According to r²SCAN+rVV10, the band of the Si-O stretch of OH bonded to Hf and Si (mixed with the motion of the slab's own bonds; one mode per cell) at the reacting site after the step O-H* + HfCl4 → O-HfCl3* + HCl on Q³ α-cristobalite SiO2(101) surface (4.9 SiOH nm⁻²) (lateral cell size 1.6 nm²) (remark: not checked against measurements; the product may have lower forms; less sure, as it couples to atoms that were held) has a per-cell infrared absorption intensity for light polarized normal to the surface of 35 km/mol.
According to DFT-PBEsol, the band of the scissor of NH2 bonded to Si (2 modes per cell) at the reacting site after the step N-H* + SiMe3(NMe2) → N-SiMe3* + HNMe2 on (2×1)-reconstructed Si(100) surface with each dimer capped by one NH2 and one H and all NH2 on the same side of the row (lateral cell size 1.2 nm²) (remark: not checked against measurements; the product may have lower forms) has a per-cell infrared absorption intensity for light polarized normal to the surface of 10 km/mol.